DFT results

SiSn in Fm-3m, cubic by WC (remark: doubtful: it includes the strain energy of another functional's geometry) -> energy difference ΔE with respect to the P3m1 phase 130.7 meV/atom
Hf₇Mo in P4/mmm, tetragonal by AM05 -> DOS within ~0.2 eV of EF 1.457 states/eV per atom
GaAs (gallium arsenide) in P2/m, monoclinic by r²SCAN -> ΔEf 0.31 eV per atom; vs experiment: GaAs (F-43m): formation enthalpy = -71 kJ/mol (298 K)
C15 Pt₂Pu by PBEsol -> volumetric mass density 19.19 g/cm3, mean nearest-neighbor separation 2.842 Å, lattice parameter a 7.600 Å, average distance from the Pt site to its 6 nearest neighbors 2.687 Å; vs experiment: a = 7.652 Å (cubic Laves phase (MgCu2 type))